Relaxed structures from a DFT study of Mg substituting for Al at the Σ3 (111)[1-10] symmetric tilt grain boundary in CsCl-type NiAl

They can include metastable forms and reference structures, such as a clean host or a free molecule. Learned potentials proposed many of the starting structures, and made any amorphous part.

A periodic cell (Al63MgNi64), relaxed in r2SCAN with the first 20 atoms held:
128
Lattice="8.0999 0 0 4.05 7.0148 0 0 0 27.1272" pbc="T T T"
Al 1.012 0.585 0
Al 5.062 0.585 0
Al 3.037 4.092 0
Al 7.087 4.092 0
Ni 5.062 2.923 1.181
Ni 9.112 2.923 1.181
Ni 7.087 6.43 1.181
Ni 11.137 6.43 1.181
Al 3.037 1.754 1.759
Al 7.087 1.754 1.759
Al 5.062 5.261 1.759
Al 9.112 5.261 1.759
Al 3.037 1.754 25.368
Al 7.087 1.754 25.368
Al 5.062 5.261 25.368
Al 9.112 5.261 25.368
Ni 5.062 2.923 25.946
Ni 9.112 2.923 25.946
Ni 7.087 6.43 25.946
Ni 11.137 6.43 25.946
Ni 1.012 0.585 2.58
Ni 5.062 0.585 2.579
Ni 3.037 4.092 2.58
Ni 7.088 4.092 2.58
Al 5.065 2.925 3.52
Al 9.115 2.924 3.52
Al 7.089 6.432 3.52
Al 11.14 6.432 3.52
Ni 3.04 1.756 4.285
Ni 7.092 1.755 4.286
Ni 5.066 5.264 4.286
Ni 9.115 5.263 4.282
Al 1.016 0.587 5.11
Al 5.066 0.587 5.106
Al 3.041 4.094 5.107
Al 7.091 4.095 5.107
Ni 5.068 2.925 5.966
Ni 9.118 2.926 5.967
Ni 7.093 6.434 5.966
Ni 11.143 6.434 5.966
Al 3.042 1.756 6.773
Al 7.093 1.756 6.773
Al 5.067 5.264 6.772
Al 9.117 5.264 6.77
Ni 1.017 0.587 7.584
Ni 5.067 0.584 7.574
Ni 3.039 4.096 7.575
Ni 7.094 4.095 7.576
Al 5.068 2.926 8.428
Al 9.118 2.926 8.437
Al 7.093 6.434 8.437
Al 11.143 6.434 8.437
Ni 3.042 1.756 9.265
Ni 7.096 1.756 9.264
Ni 5.068 5.267 9.261
Ni 9.118 5.264 9.258
Al 1.02 0.589 10.034
Al 5.07 0.59 10.025
Al 3.046 4.096 10.026
Al 7.093 4.096 10.026
Ni 5.072 2.929 10.916
Ni 9.121 2.926 10.961
Ni 7.094 6.439 10.961
Ni 11.15 6.438 10.96
Al 3.052 1.763 11.792
Al 7.093 1.763 11.793
Al 5.073 5.263 11.792
Al 9.123 5.268 11.777
Ni 5.073 0.546 12.366
Ni 1.023 0.592 12.378
Ni 3.009 4.122 12.366
Ni 7.138 4.122 12.366
Mg 5.07 2.928 13.564
Al 9.121 2.927 13.564
Al 7.095 6.437 13.563
Al 11.148 6.437 13.563
Ni 1.023 0.592 14.75
Ni 5.073 0.546 14.761
Ni 3.009 4.122 14.761
Ni 7.138 4.122 14.761
Al 3.052 1.763 15.335
Al 7.093 1.763 15.334
Al 5.072 5.262 15.335
Al 9.122 5.268 15.35
Ni 5.072 2.928 16.211
Ni 9.122 2.925 16.167
Ni 7.094 6.439 16.166
Ni 11.15 6.438 16.167
Al 1.019 0.589 17.093
Al 5.069 0.59 17.101
Al 3.046 4.096 17.101
Al 7.093 4.096 17.102
Ni 3.042 1.757 17.863
Ni 7.095 1.756 17.863
Ni 5.068 5.267 17.866
Ni 9.119 5.264 17.868
Al 5.068 2.926 18.699
Al 9.118 2.926 18.69
Al 7.093 6.434 18.69
Al 11.143 6.434 18.691
Ni 1.016 0.587 19.543
Ni 5.066 0.584 19.552
Ni 3.039 4.096 19.551
Ni 7.094 4.096 19.552
Al 3.042 1.756 20.353
Al 7.092 1.756 20.354
Al 5.067 5.264 20.355
Al 9.117 5.264 20.357
Ni 5.066 2.925 21.161
Ni 9.117 2.925 21.16
Ni 7.092 6.434 21.161
Ni 11.142 6.433 21.161
Al 1.016 0.587 22.017
Al 5.066 0.587 22.021
Al 3.041 4.094 22.02
Al 7.091 4.094 22.02
Ni 3.04 1.756 22.84
Ni 7.091 1.755 22.842
Ni 5.066 5.263 22.842
Ni 9.116 5.263 22.844
Al 5.064 2.924 23.607
Al 9.115 2.924 23.607
Al 7.09 6.432 23.607
Al 11.14 6.431 23.607
Ni 1.013 0.585 24.548
Ni 5.063 0.585 24.548
Ni 3.037 4.092 24.548
Ni 7.088 4.093 24.547

A periodic cell (Al63MgNi64), relaxed in r2SCAN with the first 20 atoms held:
128
Lattice="8.0999 0 0 4.05 7.0148 0 0 0 27.1272" pbc="T T T"
Al 1.012 0.585 0
Al 5.062 0.585 0
Al 3.037 4.092 0
Al 7.087 4.092 0
Ni 5.062 2.923 1.181
Ni 9.112 2.923 1.181
Ni 7.087 6.43 1.181
Ni 11.137 6.43 1.181
Al 3.037 1.754 1.759
Al 7.087 1.754 1.759
Al 5.062 5.261 1.759
Al 9.112 5.261 1.759
Al 3.037 1.754 25.368
Al 7.087 1.754 25.368
Al 5.062 5.261 25.368
Al 9.112 5.261 25.368
Ni 5.062 2.923 25.946
Ni 9.112 2.923 25.946
Ni 7.087 6.43 25.946
Ni 11.137 6.43 25.946
Ni 1.013 0.585 2.583
Ni 5.063 0.585 2.583
Ni 3.038 4.092 2.583
Ni 7.088 4.092 2.583
Al 5.064 2.924 3.523
Al 9.116 2.924 3.523
Al 7.09 6.433 3.523
Al 11.14 6.432 3.522
Ni 3.041 1.756 4.295
Ni 7.091 1.756 4.286
Ni 5.066 5.264 4.286
Ni 9.116 5.264 4.286
Al 1.016 0.587 5.115
Al 5.067 0.587 5.115
Al 3.042 4.095 5.115
Al 7.092 4.095 5.111
Ni 5.066 2.925 5.972
Ni 9.119 2.925 5.972
Ni 7.093 6.435 5.972
Ni 11.143 6.434 5.969
Al 3.042 1.757 6.787
Al 7.092 1.757 6.775
Al 5.067 5.264 6.775
Al 9.117 5.264 6.776
Ni 1.017 0.587 7.592
Ni 5.067 0.587 7.592
Ni 3.042 4.095 7.592
Ni 7.091 4.095 7.58
Al 5.066 2.925 8.446
Al 9.12 2.926 8.446
Al 7.093 6.436 8.446
Al 11.143 6.434 8.437
Ni 3.044 1.758 9.277
Ni 7.094 1.752 9.261
Ni 5.064 5.268 9.261
Ni 9.124 5.269 9.262
Al 7.095 4.097 10.025
Al 1.032 0.596 10.051
Al 5.059 0.596 10.05
Al 3.045 4.083 10.05
Ni 11.147 6.436 10.934
Ni 5.104 2.947 10.963
Ni 9.091 2.947 10.962
Ni 7.098 6.4 10.962
Al 7.098 1.768 11.782
Al 5.08 5.264 11.782
Al 9.117 5.264 11.782
Mg 3.048 1.76 11.966
Ni 0.931 0.538 12.396
Ni 5.167 0.539 12.396
Ni 7.099 4.099 12.374
Ni 3.049 4.206 12.396
Al 5.118 2.955 13.573
Al 9.076 2.955 13.573
Al 7.097 6.383 13.573
Al 11.147 6.436 13.576
Ni 1.044 0.603 14.739
Ni 5.055 0.603 14.738
Ni 3.049 4.077 14.738
Ni 7.099 4.099 14.76
Al 3.049 1.761 15.328
Al 7.099 1.754 15.328
Al 5.068 5.271 15.328
Al 9.129 5.271 15.328
Ni 11.148 6.437 16.144
Ni 5.076 2.931 16.157
Ni 9.121 2.931 16.157
Ni 7.098 6.434 16.156
Al 1.018 0.588 17.087
Al 5.073 0.588 17.087
Al 3.046 4.1 17.087
Al 7.095 4.097 17.097
Ni 3.044 1.758 17.852
Ni 7.094 1.759 17.86
Ni 5.07 5.265 17.86
Ni 9.118 5.265 17.86
Al 5.067 2.926 18.683
Al 9.12 2.926 18.682
Al 7.094 6.436 18.682
Al 11.143 6.434 18.679
Ni 1.016 0.587 19.54
Ni 5.068 0.587 19.54
Ni 3.042 4.096 19.54
Ni 7.092 4.095 19.545
Al 3.042 1.757 20.347
Al 7.092 1.756 20.349
Al 5.067 5.265 20.349
Al 9.118 5.264 20.349
Ni 5.068 2.926 21.154
Ni 9.118 2.926 21.154
Ni 7.093 6.434 21.154
Ni 11.143 6.434 21.155
Al 1.017 0.588 22.014
Al 5.066 0.588 22.014
Al 3.042 4.094 22.014
Al 7.092 4.095 22.016
Ni 3.041 1.756 22.839
Ni 7.091 1.756 22.838
Ni 5.066 5.264 22.838
Ni 9.117 5.264 22.838
Al 5.065 2.925 23.604
Al 9.115 2.925 23.604
Al 7.09 6.432 23.604
Al 11.14 6.432 23.605
Ni 1.013 0.585 24.545
Ni 5.063 0.585 24.546
Ni 3.038 4.093 24.545
Ni 7.088 4.092 24.546

A periodic cell (Al63MgNi64), relaxed in r2SCAN with the first 20 atoms held:
128
Lattice="8.0999 0 0 4.05 7.0148 0 0 0 27.1272" pbc="T T T"
Al 1.012 0.585 0
Al 5.062 0.585 0
Al 3.037 4.092 0
Al 7.087 4.092 0
Ni 5.062 2.923 1.181
Ni 9.112 2.923 1.181
Ni 7.087 6.43 1.181
Ni 11.137 6.43 1.181
Al 3.037 1.754 1.759
Al 7.087 1.754 1.759
Al 5.062 5.261 1.759
Al 9.112 5.261 1.759
Al 3.037 1.754 25.368
Al 7.087 1.754 25.368
Al 5.062 5.261 25.368
Al 9.112 5.261 25.368
Ni 5.062 2.923 25.946
Ni 9.112 2.923 25.946
Ni 7.087 6.43 25.946
Ni 11.137 6.43 25.946
Ni 1.013 0.585 2.579
Ni 5.063 0.585 2.582
Ni 3.038 4.092 2.582
Ni 7.088 4.092 2.582
Al 5.065 2.925 3.518
Al 9.115 2.926 3.522
Al 7.091 6.431 3.522
Al 11.139 6.431 3.522
Ni 3.045 1.758 4.284
Ni 7.088 1.758 4.284
Ni 5.066 5.26 4.284
Ni 9.116 5.264 4.295
Al 1.017 0.587 5.096
Al 5.067 0.585 5.115
Al 3.04 4.096 5.115
Al 7.093 4.096 5.115
Ni 5.068 2.926 5.958
Ni 9.118 2.929 5.972
Ni 7.095 6.432 5.971
Ni 11.14 6.432 5.971
Al 3.042 1.757 6.774
Al 7.093 1.757 6.774
Al 5.067 5.265 6.774
Al 9.117 5.264 6.792
Ni 1.017 0.588 7.523
Ni 5.067 0.589 7.591
Ni 3.043 4.094 7.591
Ni 7.09 4.094 7.591
Al 5.068 2.927 8.43
Al 9.118 2.929 8.448
Al 7.096 6.432 8.448
Al 11.141 6.433 8.448
Ni 3.09 1.785 9.248
Ni 7.048 1.785 9.247
Ni 5.069 5.212 9.247
Ni 9.119 5.265 9.302
Mg 1.02 0.59 10.039
Al 5.07 0.588 10.048
Al 3.043 4.098 10.048
Al 7.097 4.098 10.048
Ni 5.073 2.929 10.979
Ni 9.123 2.974 11.007
Ni 7.137 6.414 11.007
Ni 11.108 6.414 11.007
Al 3.044 1.758 11.801
Al 7.103 1.758 11.801
Al 5.074 5.273 11.801
Al 9.123 5.268 11.85
Ni 1.024 0.591 12.443
Ni 5.074 0.601 12.394
Ni 3.057 4.094 12.394
Ni 7.091 4.094 12.394
Al 5.073 2.929 13.568
Al 9.122 2.926 13.578
Al 7.094 6.438 13.578
Al 11.15 6.438 13.578
Ni 1.025 0.592 14.78
Ni 5.075 0.591 14.755
Ni 3.049 4.1 14.755
Ni 7.101 4.1 14.755
Al 3.051 1.762 15.33
Al 7.098 1.762 15.329
Al 5.075 5.266 15.329
Al 9.124 5.269 15.333
Ni 5.074 2.93 16.157
Ni 9.124 2.93 16.159
Ni 7.099 6.437 16.159
Ni 11.149 6.437 16.159
Al 1.021 0.59 17.108
Al 5.071 0.59 17.096
Al 3.046 4.098 17.096
Al 7.096 4.098 17.096
Ni 3.046 1.759 17.861
Ni 7.094 1.759 17.861
Ni 5.07 5.265 17.861
Ni 9.12 5.266 17.863
Al 5.069 2.927 18.686
Al 9.119 2.927 18.687
Al 7.094 6.434 18.687
Al 11.144 6.435 18.687
Ni 5.067 0.588 19.546
Ni 3.043 4.095 19.545
Ni 7.092 4.095 19.546
Ni 1.018 0.588 19.55
Al 3.043 1.758 20.352
Al 7.093 1.758 20.352
Al 5.068 5.265 20.352
Al 9.118 5.265 20.352
Ni 5.069 2.927 21.157
Ni 9.119 2.927 21.158
Ni 7.094 6.434 21.158
Ni 11.144 6.434 21.158
Al 1.017 0.588 22.018
Al 5.067 0.588 22.017
Al 3.042 4.095 22.017
Al 7.092 4.095 22.017
Ni 3.042 1.757 22.841
Ni 7.091 1.757 22.841
Ni 5.067 5.264 22.841
Ni 9.117 5.264 22.839
Al 5.065 2.925 23.606
Al 9.115 2.925 23.606
Al 7.091 6.432 23.606
Al 11.14 6.432 23.606
Ni 1.013 0.585 24.547
Ni 5.063 0.585 24.547
Ni 3.038 4.092 24.547
Ni 7.088 4.093 24.547

A slab (Al63MgNi64), relaxed in r2SCAN with the first 20 atoms held:
128
Lattice="8.0999 0 0 4.05 7.0148 0 0 0 38.69" pbc="T T F"
Al 3.035 1.76 18.097
Al 7.085 1.76 18.097
Al 5.06 5.267 18.097
Al 9.11 5.267 18.097
Ni 5.06 2.929 18.69
Ni 9.11 2.929 18.69
Ni 7.085 6.436 18.69
Ni 11.135 6.436 18.69
Al 1.01 0.59 19.867
Al 5.06 0.59 19.867
Al 3.035 4.098 19.867
Al 7.085 4.098 19.867
Ni 5.06 2.929 21.057
Ni 9.11 2.929 21.057
Ni 7.085 6.436 21.057
Ni 11.135 6.436 21.057
Al 3.035 1.76 21.625
Al 7.085 1.76 21.625
Al 5.06 5.267 21.625
Al 9.11 5.267 21.625
Mg 5.057 2.921 6.243
Al 9.106 2.945 6.526
Al 7.101 6.416 6.526
Al 11.112 6.416 6.526
Ni 5.056 0.532 7.404
Ni 1.006 0.581 7.367
Ni 2.99 4.112 7.403
Ni 7.123 4.112 7.403
Al 3.035 1.753 8.024
Al 7.078 1.753 8.025
Al 5.057 5.255 8.025
Al 9.107 5.258 8.076
Ni 5.056 2.92 8.886
Ni 9.107 2.915 8.974
Ni 7.078 6.43 8.974
Ni 11.136 6.43 8.975
Al 1.007 0.583 9.78
Al 5.057 0.592 9.789
Al 3.039 4.087 9.789
Al 7.075 4.087 9.789
Ni 3.03 1.752 10.577
Ni 7.085 1.752 10.578
Ni 5.057 5.264 10.579
Ni 9.107 5.261 10.604
Al 5.057 2.922 11.4
Al 9.107 2.92 11.429
Al 7.081 6.431 11.43
Al 11.135 6.431 11.43
Ni 1.008 0.587 12.278
Ni 5.058 0.59 12.266
Ni 3.035 4.093 12.266
Ni 7.08 4.093 12.266
Al 3.034 1.756 13.079
Al 7.082 1.756 13.079
Al 5.058 5.261 13.079
Al 9.108 5.262 13.086
Ni 5.058 2.924 13.88
Ni 9.108 2.922 13.89
Ni 7.081 6.432 13.89
Ni 11.134 6.432 13.891
Al 5.058 0.588 14.748
Al 3.034 4.094 14.748
Al 7.083 4.094 14.748
Al 1.008 0.587 14.753
Ni 3.033 1.756 15.567
Ni 7.084 1.756 15.567
Ni 5.059 5.264 15.567
Ni 9.109 5.263 15.568
Al 5.059 2.926 16.34
Al 9.109 2.926 16.343
Al 7.084 6.434 16.343
Al 11.134 6.434 16.343
Ni 1.01 0.59 17.283
Ni 5.06 0.591 17.281
Ni 3.035 4.097 17.28
Ni 7.084 4.097 17.28
Ni 1.01 0.59 22.461
Ni 5.06 0.59 22.461
Ni 3.035 4.097 22.461
Ni 7.085 4.097 22.461
Al 5.06 2.926 23.397
Al 9.11 2.926 23.397
Al 7.085 6.434 23.397
Al 11.135 6.434 23.397
Ni 3.035 1.756 24.156
Ni 7.085 1.756 24.156
Ni 5.06 5.264 24.156
Ni 9.11 5.264 24.157
Al 1.01 0.587 24.991
Al 5.06 0.587 24.991
Al 3.035 4.094 24.991
Al 7.085 4.094 24.991
Ni 5.06 2.926 25.845
Ni 9.11 2.926 25.845
Ni 7.085 6.433 25.845
Ni 11.135 6.433 25.845
Al 3.035 1.755 26.653
Al 7.085 1.755 26.653
Al 5.06 5.263 26.653
Al 9.11 5.263 26.653
Ni 1.01 0.586 27.467
Ni 5.06 0.586 27.467
Ni 3.035 4.093 27.467
Ni 7.085 4.093 27.467
Al 5.06 2.925 28.331
Al 9.11 2.925 28.331
Al 7.085 6.432 28.331
Al 11.135 6.432 28.331
Ni 3.035 1.755 29.136
Ni 7.085 1.755 29.136
Ni 5.06 5.262 29.136
Ni 9.11 5.262 29.136
Al 1.01 0.586 29.916
Al 5.06 0.586 29.916
Al 3.035 4.093 29.916
Al 7.085 4.093 29.916
Ni 5.06 2.923 30.858
Ni 9.11 2.923 30.858
Ni 7.085 6.431 30.858
Ni 11.135 6.431 30.858
Al 3.035 1.754 31.673
Al 7.085 1.754 31.673
Al 5.06 5.262 31.673
Al 9.11 5.262 31.673
Ni 1.01 0.585 32.183
Ni 5.06 0.585 32.183
Ni 3.035 4.093 32.183
Ni 7.085 4.093 32.183

A slab (Al63MgNi64), relaxed in r2SCAN with the first 20 atoms held:
128
Lattice="8.0999 0 0 4.05 7.0148 0 0 0 38.69" pbc="T T F"
Al 3.035 1.76 18.097
Al 7.085 1.76 18.097
Al 5.06 5.267 18.097
Al 9.11 5.267 18.097
Ni 5.06 2.929 18.69
Ni 9.11 2.929 18.69
Ni 7.085 6.436 18.69
Ni 11.135 6.436 18.69
Al 1.01 0.59 19.867
Al 5.06 0.59 19.867
Al 3.035 4.098 19.867
Al 7.085 4.098 19.867
Ni 5.06 2.929 21.057
Ni 9.11 2.929 21.057
Ni 7.085 6.436 21.057
Ni 11.135 6.436 21.057
Al 3.035 1.76 21.625
Al 7.085 1.76 21.625
Al 5.06 5.267 21.625
Al 9.11 5.267 21.625
Al 9.111 2.951 6.56
Al 7.106 6.425 6.56
Al 11.116 6.425 6.56
Ni 1.011 0.589 7.336
Ni 5.061 0.527 7.445
Ni 2.986 4.125 7.443
Ni 7.136 4.125 7.443
Al 3.064 1.774 8.005
Al 7.059 1.774 8.006
Al 5.061 5.236 8.008
Al 9.111 5.264 8.063
Ni 5.061 2.928 8.882
Ni 9.111 2.916 9.004
Ni 7.078 6.44 9.004
Ni 11.145 6.44 9.004
Al 1.011 0.591 9.757
Al 5.061 0.601 9.799
Al 3.045 4.093 9.799
Al 7.078 4.093 9.799
Ni 3.032 1.757 10.582
Ni 7.091 1.757 10.582
Ni 5.061 5.273 10.582
Ni 9.111 5.266 10.588
Al 5.061 2.929 11.401
Al 9.111 2.93 11.439
Al 7.088 6.435 11.44
Al 11.135 6.435 11.44
Ni 1.011 0.592 12.255
Ni 5.061 0.596 12.266
Ni 3.04 4.097 12.267
Ni 7.083 4.097 12.267
Al 3.037 1.76 13.083
Al 7.085 1.76 13.083
Al 5.061 5.266 13.082
Al 9.111 5.267 13.089
Ni 5.061 2.929 13.881
Ni 9.111 2.927 13.893
Ni 7.084 6.436 13.894
Ni 11.137 6.436 13.894
Al 1.011 0.59 14.747
Al 5.061 0.591 14.749
Al 3.037 4.097 14.748
Al 7.085 4.097 14.748
Ni 3.033 1.757 15.57
Ni 7.088 1.757 15.57
Ni 5.06 5.269 15.571
Ni 9.11 5.265 15.575
Al 5.061 2.928 16.34
Al 9.11 2.927 16.344
Al 7.085 6.436 16.344
Al 11.136 6.436 16.344
Ni 1.01 0.59 17.285
Ni 5.06 0.591 17.281
Ni 3.036 4.098 17.28
Ni 7.085 4.098 17.28
Ni 1.01 0.59 22.461
Ni 5.06 0.589 22.455
Ni 3.034 4.098 22.455
Ni 7.086 4.098 22.455
Al 5.06 2.927 23.393
Al 9.11 2.929 23.399
Al 7.086 6.434 23.399
Al 11.134 6.434 23.399
Ni 3.035 1.758 24.152
Ni 7.085 1.758 24.152
Ni 5.06 5.265 24.152
Ni 9.11 5.265 24.157
Al 1.01 0.589 24.989
Al 5.06 0.588 24.989
Al 3.034 4.097 24.989
Al 7.086 4.097 24.989
Ni 5.06 2.928 25.83
Ni 9.11 2.929 25.853
Ni 7.085 6.435 25.852
Ni 11.134 6.435 25.852
Al 3.036 1.758 26.651
Al 7.084 1.758 26.651
Al 5.06 5.264 26.651
Al 9.11 5.265 26.654
Ni 1.01 0.588 27.459
Ni 5.06 0.584 27.469
Ni 3.032 4.098 27.469
Ni 7.088 4.098 27.469
Al 5.06 2.928 28.297
Al 9.11 2.922 28.334
Al 7.08 6.437 28.334
Al 11.139 6.437 28.334
Ni 3.04 1.761 29.145
Ni 7.08 1.761 29.145
Ni 5.06 5.26 29.145
Ni 9.11 5.265 29.149
Al 1.01 0.589 29.915
Al 5.06 0.59 29.91
Al 3.035 4.096 29.91
Al 7.084 4.096 29.91
Ni 5.06 2.927 30.783
Ni 9.11 2.94 30.86
Ni 7.096 6.427 30.86
Ni 11.123 6.427 30.86
Al 3.015 1.746 31.678
Al 7.104 1.746 31.678
Al 5.06 5.288 31.679
Al 9.11 5.265 31.677
Ni 1.01 0.589 32.19
Ni 5.06 0.586 32.201
Ni 3.033 4.097 32.201
Ni 7.087 4.097 32.201
Mg 5.06 2.927 33.359
